Simulation summary

Q: What does r2SCAN give for a Zn atom (bonded to 4 O; 3.93 Å from the defect) at an O vacancy holding two H (charge 0; as two H on metals; the missing O was bonded to 1 In and 2 Ga; nearest metals Ga at 2.0 Å, Ga at 2.0 Å, In at 2.4 Å, Zn at 2.9 Å and Zn at 3.0 Å) in amorphous form of InGaZnO4 (remark: not checked against measurements; a learned potential made the glass; with the core hole its sign may differ)?
A: The Zn 1s binding energy shift in the initial-state approximation, relative to the Zn mean in the pristine film is 0.47 eV and the initial-state ΔBE(Zn 1s) vs. the same atom without the defect is -0.02 eV.